## rock salt PbSe(110) (Fm-3m, No. 225), slab thickness = 8.7 Å
r2SCAN results
VBM depth below vacuum: 4.9 eV

## cubic CsHg2 (Fd-3m, No. 227), Sn_Hg center, Sn doping level: 25%
r2SCAN results
unit-cell edge length a: 9.479 angstrom
doped-site bond distance d_avg, averaged over the 6 nearest neighbours: 3.208 angstrom
relative change in mean atomic volume: -2.827 %

## monoclinic ordered Hf0.5Zr0.5O2(001) (P21/c, No. 14), slab thickness = 8.0 Å
PBEsol results
EA: 3.0 eV

## ferroelectric orthorhombic ZrO2(100), slab thickness = 8.0 Å
PBE results
average nearest-neighbor distance ⟨d_NN⟩: 2.019 angstrom
z_max − z_min of the slab's atomic positions: 7.393 angstrom
min. internuclear distance: 1.991 angstrom

## orthorhombic TaNbCN(100) (Imm2, No. 44), slab thickness = 7.5 Å
PBEsol results
electron work function: 3.9 eV

## zinc blende ZnO(110), slab thickness = 6.4 Å
r2SCAN results
surface formation energy: 1.1 J m⁻²

## tetragonal CoNiIn2(110) (P4/mmm, No. 123), slab thickness = 4.4 Å
PBEsol results
density of electronic states g(E) within roughly 0.2 eV on either side of the Fermi level: 1.212 states/eV per atom
spin polarisation of the electronic states near the Fermi level: -41.68 %
largest local spin magnetic moment μ_spin: 1.210 Bohr magnetons

## NiSi2 (Fm-3m), (111) surface, 18.7 Å film
PBE results
density of electronic states g(E) within roughly 0.2 eV on either side of the Fermi level: 0.311 states/eV per atom

## monoclinic ordered Ge1.5Sn1.5N4 (C2, No. 5), neutral H_i center, 28-site supercell, all Δμ = 0 relative to the elemental phases
PBE results
remark: doubtful: it includes the strain energy of another functional's geometry
defect formation energy: 0.5 eV

## cubic CsRbTeBr6 (F-43m, No. 216)
PET-OMAD-S (machine-learned potential) results
polycrystalline shear modulus in the Voigt-Reuss-Hill approximation: 4.81 GPa
isotropic Young's modulus in the Voigt–Reuss–Hill (VRH) scheme: 12.78 GPa
maximum phonon frequency at Γ (simulation cell): 194.3 cm^-1
E_mix (ref. Rb2TeBr6 and Cs2TeBr6, both Fm-3m): 0.758 meV/atom
Hill-averaged Poisson ratio: 0.329
polycrystalline longitudinal sound velocity: 2.077 km s⁻¹

## orthorhombic Ti2NbCN2 (Amm2, No. 38), neutral V_Ti center (site 1 of 4), 24-site supercell, all Δμ = 0 relative to the elemental phases
r2SCAN results
defect formation energy: 4.2 eV

## WMo2 (Fmmm), (001) surface, 6.7 Å film
PBEsol results
average nearest-neighbor distance ⟨d_NN⟩: 2.655 angstrom
z_max − z_min of the slab's atomic positions: 4.286 angstrom
min. internuclear distance: 2.655 angstrom